r2SCAN+rVV10 gives IrBi₄ (R3̄m) a ρλ product along the least favorable axis of 94.6 ×10⁻¹⁶ Ω m².
r2SCAN+rVV10 gives C₁₀H₁₀N₄O₆Zn (P2₁/c) a formation energy of -0.43 eV atom⁻¹.
r2SCAN+rVV10 gives Ag2TcCl4F2 (C2/m) a m_h* (4° from a) of 2.6 m_0, a hole mass along the b-axis of 5.5 m_0 and an effective hole mass along a direction tilted 4° from the normal to the a–b plane of 16 m_0.
r2SCAN meta-GGA gives Ti₃ZnIn (C2/m) a minimum titanium–zinc bond distance d_min of 2.71 Å, a minimum Ti–Ti interatomic distance of 2.76 Å and a minimum titanium–indium bond distance d_min of 2.83 Å.
r2SCAN+rVV10 gives RbAg₂YCl₆ (R3) an electron eff. mass (ab plane) of 0.45 m_0 and an electron effective mass along the c axis of 0.43 m_0.
r2SCAN+rVV10 gives C14H14ClN (P-1) an elastic stiffness constant C24 of 1.3 GPa, an elastic stiffness constant C25 of -0.2 GPa, an elastic stiffness constant C26 of -3.0 GPa, an elastic stiffness constant C34 of -2.8 GPa, an elastic stiffness constant C35 of 4.2 GPa and an elastic stiffness constant C36 of -1.3 GPa.
r2SCAN meta-GGA gives Cs₂BeO₂ (P2₁/c) a splitting of the top two valence bands of 0.00 eV.
r2SCAN + spin-orbit coupling gives La4Ti3O8S4 (C2) a magnitude of the valence-band spin splitting of 13 meV, a k-linear spin-splitting coefficient of the valence band of 0.12 eV Å and a spin splitting of the conduction band of 0.00 meV.